{"formula": "ordered In0.75Ga0.25S", "sg": "Pm, no. 6", "case": "Te(S) center (site 4 of 4), 1/16 substitution", "xc": "DD-RSH-CAM", "computed widest band gap in the vicinity of the Fermi level [eV]": 2.715, "computed electronic gap between occupied and empty levels [eV]": 2.715}
{"formula": "BaCaCuO3", "sg": "P-1", "xc": "HSE", "near-Fermi-level density of states (DOS, window half-width ≈ 0.4 eV) [states/eV per atom]": 0.087}
{"formula": "Co2Ag2Cu intermetallic", "case": "film, in (001) orientation,, ca. 11 Å thick, in the ordered crystal's own setting", "xc": "HSE", "near-Fermi-level density of states (DOS, window half-width ≈ 0.2 eV) [states/eV per atom]": 0.254, "spin polarization near the Fermi level [%]": -17.71, "max. atomic spin moment m_s [μB]": 2.042}
{"formula": "platinum copper selenide (Pt4CuSe8)", "sg": "R-3m, no. 166", "case": "P(Se) center (3-fold site), 1/16 substitution", "xc": "r²SCAN", "near-Fermi-level density of states (DOS, window half-width ≈ 0.4 eV) [states/eV per atom]": 0.250}
{"formula": "V3Mn2Fe intermetallic", "sg": "P4/mmm, no. 123", "xc": "GGA-PBEsol", "bulk elastic modulus [GPa]": 259}
{"formula": "CoPtNi2", "sg": "P4/mmm", "case": "neutral Pt vacancy, 32-atom cell", "xc": "r²SCAN", "near-Fermi-level density of states (DOS, window half-width ≈ 0.4 eV) [states/eV per atom]": 0.963, "spin polarization near the Fermi level [%]": -72.04, "total spin moment m_s of the cell [μB]": 32.36, "max. atomic spin moment m_s [μB]": 2.180}
{"formula": "Y2PdGa", "sg": "P4/mmm", "case": "(110) surface, 12.4 Å film", "xc": "WC", "remark": "doubtful: it includes the strain energy of another functional's geometry", "surface formation energy [J/m²]": 1.19}
{"formula": "ZrPt4Pd intermetallic", "sg": "Cmcm, no. 63", "case": "(010) slab, 11.9 Å thick film", "xc": "GGA-PBEsol", "computed electronic band gap [eV]": 0.00}
{"formula": "FeCo5 intermetallic", "sg": "P-62m, no. 189", "case": "(10-10) slab, 11.1 Å thick film", "xc": "r²SCAN", "near-Fermi-level density of states (DOS, window half-width ≈ 0.2 eV) [states/eV per atom]": 0.884, "spin polarization near the Fermi level [%]": -76.33, "max. atomic spin moment m_s [μB]": 2.758}
{"formula": "titanium gallium carbide (Ti6Ga2C)", "sg": "P4/mmm, no. 123", "xc": "LDA", "near-Fermi-level density of states (DOS, window half-width ≈ 0.4 eV) [states/eV per atom]": 1.038}
{"formula": "BaCoO6PbU", "sg": "F-43m, no. 216", "xc": "HSE", "net magnetic moment μ [Bohr magnetons per atom]": 0.30}
{"formula": "La2YPt2 intermetallic", "sg": "P4/mbm, no. 127", "case": "neutral V(Y) center, 30-atom cell, chemical potentials of the pure elements", "xc": "GGA-PBEsol", "defect formation energy [eV]": 1.30}
{"formula": "FePd2Au intermetallic", "sg": "P4/mmm, no. 123", "case": "(110) slab, 7.8 Å thick film", "xc": "vdW-DF-cx", "net magnetic moment μ [Bohr magnetons per atom]": 0.92}
{"formula": "scandium iridium silicide (Sc4Ir2Si)", "case": "film, in (0001) orientation,, ca. 15 Å thick, in the ordered crystal's own setting", "xc": "HSE", "E_vac − E_F [eV]": 2.61}
{"formula": "Pb7S2Se2Te3", "sg": "C2/m, no. 12", "xc": "HISS", "computed widest band gap in the vicinity of the Fermi level [eV]": 1.044, "computed electronic gap between occupied and empty levels [eV]": 1.044}
{"formula": "zinc molybdenum nitride (ZnMoN2)", "sg": "P6_3mc, no. 186", "case": "(11-20) slab, 7.2 Å thick film", "xc": "r2SCAN+SOC", "electron affinity [eV]": 3.85}